Simulation summary

1. monoclinic STe3Zn4 in Cm: HSE06 (remark: doubtful: it includes the strain energy of another functional's geometry) formation energy -0.65 eV/atom
2. orthorhombic S2TeZn3 in Cmc21: PET-OMAD-S (machine-learned potential) formation energy -0.66 eV/atom